Simulation summary

formula  symmetry  theory  remark  total energy with respect to the P41212 structure [meV/atom]
GeO₂  I4₁/amd, #141  r2SCAN meta-GGA  doubtful: it includes the strain energy of another functional's geometry  -16.58